Calculated properties

Formula	Symmetry	System	Functional	Remark	Result
rhombohedral RbNdO2	#166	-	DFT-r2SCAN	-	isochoric specific heat capacity (298 K) 0.340 J g⁻¹ K⁻¹
monoclinic Ag2CdSiTe3S	#8	-	r²SCAN+rVV10	without LO-TO splitting	maximum zone-center phonon frequency (no LO-TO splitting) 462 cm⁻¹
hexagonal LiMnBO3	#174	-	r²SCAN+U	-	root-mean-square displacement of oxygen along the c axis at 298 K 0.113 Å; rms displacement of O perpendicular to c at 298 K 0.083 Å
monoclinic Cs2Mg(SCN)4·2H2O	#15	-	r²SCAN+rVV10	-	upper limit of the phonon spectrum 3742 cm⁻¹; frequency of the uppermost LO branch as q → 0 3742 cm⁻¹; centroid of the phonon DOS 661 cm⁻¹; Debye temperature θD from the average phonon frequency 1267 K; largest gap in the phonon spectrum 1374 cm⁻¹; zero-point energy (ZPE) 122.8 meV/atom
rhombohedral Ba2BiNbO6	#148	holes in the valence band	HSE06 + SOC	-	S at carrier concentration 1e+18 cm⁻³ and T = 900 K 656 μV/K; S at carrier concentration 1e+19 cm⁻³ and T = 900 K 458 μV/K; S at carrier concentration 1e+20 cm⁻³ and T = 900 K 267 μV/K; S at carrier concentration 1e+21 cm⁻³ and T = 900 K 111 μV/K
gamma2-Mn5Al8	-	-	DFT-r2SCAN	without LO-TO splitting	maximum zone-center phonon frequency (no LO-TO splitting) 405 cm⁻¹
monoclinic Cu2HfS3	#11	holes in the valence band	r²SCAN + SOC	The undoped crystal's own electrons and holes change the coefficient by 10 μV/K or more up to 10¹⁸ per cm³ at 600 K and up to 10¹⁹ at 900 K, and the second set's often at heavier doping and lower temperature too. Those values hang on the gap, and on giving electrons and holes the same relaxation time. r2SCAN usually makes a gap too narrow. HSE06 gives these bands a gap of 1.40 eV	S at carrier concentration 1e+18 cm⁻³ and T = 300 K 476 μV/K; S at carrier concentration 1e+19 cm⁻³ and T = 300 K 282 μV/K; S at carrier concentration 1e+20 cm⁻³ and T = 300 K 117 μV/K; S at carrier concentration 1e+21 cm⁻³ and T = 300 K 58 μV/K
tetragonal BaSr3Sb2O	#107	-	r²SCAN and r²SCAN+rVV10	signs depend on the cell's orientation	33 component of the linear electro-optic tensor r 3.29 pm/V; 13 component of the linear electro-optic tensor r -2.92 pm/V; 51 component of the linear electro-optic tensor r -2.38 pm/V
hexagonal Zr6RuTe2	#189	-	DFT-r2SCAN	-	electrical resistivity along the a axis at room temperature 140 μΩ cm; c-axis resistivity at room temperature 30 μΩ cm
LiMgPdSn-type MnFeCoSi	-	-	DFT-r2SCAN	without LO-TO splitting	maximum zone-center phonon frequency (no LO-TO splitting) 335 cm⁻¹
monoclinic BaNiFeF7	#9	-	r²SCAN+U and HSE06	signs depend on the cell's orientation	e31 coefficient 0.12 C/m²; e32 coefficient -0.15 C/m²; e33 coefficient -0.17 C/m²; e35 coefficient -0.01 C/m²
CuCoPtS4	Imma	at 600 K	DFT-r2SCAN	-	50% thermal conductivity accumulation frequency 54 cm⁻¹; 90% thermal conductivity accumulation frequency 116 cm⁻¹
wurtzite CdO	-	electrons in the conduction band	HSE06 + SOC	-	S at carrier concentration 1e+18 cm⁻³ and T = 900 K -414 μV/K; S at carrier concentration 1e+19 cm⁻³ and T = 900 K -226 μV/K; S at carrier concentration 1e+20 cm⁻³ and T = 900 K -84 μV/K
1:2 ordered perovskite Ba3CoNb2O9	-	-	r²SCAN+U	-	upper limit of the phonon spectrum 797 cm⁻¹; frequency of the uppermost LO branch as q → 0 786 cm⁻¹; centroid of the phonon DOS 300 cm⁻¹; Debye temperature θD from the average phonon frequency 575 K; largest gap in the phonon spectrum 66 cm⁻¹; zero-point energy (ZPE) 55.8 meV/atom
tetragonal Cu2GaAlTe4	#82	electrons in the conduction band	HSE06 + SOC	-	S at carrier concentration 1e+18 cm⁻³ and T = 600 K -521 μV/K; S at carrier concentration 1e+19 cm⁻³ and T = 600 K -328 μV/K; S at carrier concentration 1e+20 cm⁻³ and T = 600 K -165 μV/K; S at carrier concentration 1e+21 cm⁻³ and T = 600 K -68 μV/K
trigonal CaMgSnF6	#149	-	DFT-r2SCAN	-	Tr(ε∞)/3 2.49
orthorhombic ZnAl4S7	#31	temperature: 300 K	r²SCAN+rVV10	-	50% thermal conductivity accumulation frequency 39 cm⁻¹; 90% thermal conductivity accumulation frequency 163 cm⁻¹
monoclinic SrZrSi2O7	#5	temperature: 600 K	DFT-r2SCAN	-	50% thermal conductivity accumulation frequency 108 cm⁻¹; 90% thermal conductivity accumulation frequency 468 cm⁻¹
C16H16N2O10Zn	P1	holes	r²SCAN + SOC	The holes are so heavy that they may hop rather than move in bands, which the calculation assumes	S at carrier concentration 1e+18 cm⁻³ and T = 600 K 801 μV/K; S at carrier concentration 1e+19 cm⁻³ and T = 600 K 603 μV/K; S at carrier concentration 1e+20 cm⁻³ and T = 600 K 404 μV/K; S at carrier concentration 1e+21 cm⁻³ and T = 600 K 206 μV/K
orthorhombic SrCaZnSbAs	#36	-	r²SCAN and r²SCAN+rVV10	-	refractive index na (E ∥ a) 3.179; refractive index for polarisation parallel to the b-axis 3.096; refractive index for light polarized along the c axis 3.069
GdFeO3-type LaTiO3	-	-	r²SCAN+U	-	axial strain εa (%) at a volume strain of 1% 0.53; axial strain εb (%) at a volume strain of 1% 0.30; per cent change in c-axis length for a unit-cell volume change of 1 per cent 0.18
thoreaulite (SnTa2O6)	-	-	DFT-r2SCAN	-	centre of the most intense infrared absorption band 511 cm⁻¹; IIR of the strongest band 2325 km/mol; total infrared absorption intensity 15302 km/mol; highest polar longitudinal optical phonon frequency 922 cm⁻¹
monoclinic DyWO4Cl	#12	temperature: 300 K	DFT-r2SCAN	-	cubic anharmonic force as a percentage of the harmonic force at classical thermal displacements 14; 100 × τ_4ph⁻¹/τ_total⁻¹ for heat-carrying modes 20; off-diagonal contribution to lattice thermal conductivity in percent 17
trigonal NiInGaF6	#149	-	r²SCAN+U	-	vibrational free energy at 50 K 47 meV/atom; vibrational free energy at 100 K 44 meV/atom; vibrational free energy at 200 K 28 meV/atom; vibrational free energy at 298 K 4 meV/atom; vibrational free energy at 600 K -111 meV/atom; vibrational free energy at 1000 K -320 meV/atom
ZnSO4·H2O	C2/c	-	DFT-r2SCAN	-	Zn RMS displacement per axis at 298 K 0.094 Å; H RMS displacement per axis at 298 K 0.164 Å; S RMS displacement per axis at 298 K 0.083 Å; O RMS displacement per axis at 298 K 0.111 Å
triclinic MnSc2VO6	#1	temperature: 600 K	r²SCAN+U	-	phonon thermal conductivity along the a axis 4.1 W/m-K; κ_lat (b axis) 3.9 W/m-K; κL along c 3.8 W/m-K
cubic BiIrS	#198	-	DFT-r2SCAN	-	largest electro-optic tensor element rij 1.43 pm/V; maximum n³r 122 pm/V; maximum electro-optic figure of merit n³r/ε (ε along the field) 4.74 pm/V; optical refractive index 4.404
YOF	P21/c	-	DFT-r2SCAN	-	mean on-site interatomic force constant (IFC) for Y 266 N/m; mean on-site interatomic force constant (IFC) for O 192 N/m; mean on-site interatomic force constant (IFC) for F 87 N/m
melilite-type Y2Be2GeO7	-	-	DFT-r2SCAN	-	Y-projected ⟨ωph⟩ 181 cm⁻¹; Be-projected ⟨ωph⟩ 694 cm⁻¹; Ge-projected ⟨ωph⟩ 315 cm⁻¹; O-projected ⟨ωph⟩ 478 cm⁻¹
Ca2CrNbO6	P21/c	Cr 2p core level, reference: chromium, in space group 229	DFT-r2SCAN	-	core-electron binding energy (CEBE) measured from the VB top 575.15 eV; core-level binding energy shift 0.89 eV; initial-state contribution to the binding energy shift -1.21 eV; screening correction to the initial-state core-level shift 2.10 eV
monoclinic AgRhF4	#14	-	DFT-r2SCAN	-	electronic dielectric constant 4.50; phonon contribution to the static permittivity 5.43; optical refractive index 2.12; double refraction 0.096; sub-bandgap reflectance 0.129; αe 10.1 Å³ per formula unit
SrAgSF	P4/nmm	-	r²SCAN + SOC	-	intrinsic Seebeck coefficient along the a axis at 900 K -395 μV/K; intrinsic c-axis thermopower at 900 K -980 μV/K